We ran r2SCAN+rVV10 on perovskite barium uranate(IV) (space group #62) and found that its density is 8.23 g/cm³, its energy above competing phases is -27 meV/atom and its cohesive energy is 6.80 eV/atom. In the lab, BaUO3 (cubic perovskite, Pm-3m) shows a density of 8.25 g/cm³.
When tetragonal Be7ZnSn8Sb16 (space group #82) is calculated with DFT (r2SCAN), the volume is 28.6 Å³/atom.
We ran G0W0 with spin-orbit coupling on hexagonal SrTa4O11 (space group #182) and found that its calculated band gap is 5.25 eV.
We ran r2SCAN+U on NiTiTeO6 (space group P-31c) and found that its formation energy is -1.86 eV/atom.
When monoclinic Sm2CuMnO6 (space group #14) is calculated with hybrid DFT (HSE06) (remark: 4f levels left out), the calculated least direct gap is 2.98 eV.
We ran r2SCAN+rVV10 on monoclinic Cu2CdIn2Se5 (space group #8) and found that its density is 5.73 g/cm³, its energy above competing phases is 11 meV/atom and its cohesive energy is 3.39 eV/atom.
We ran RPBE on the rhombohedral Sc2SbS (10-14) surface (space group #166) and found that its adsorption energy of N by RPBE is 0.27 eV.
When orthorhombic CuGeAsS (space group #31) is calculated with DFT (r2SCAN), the formation energy is -0.24 eV/atom.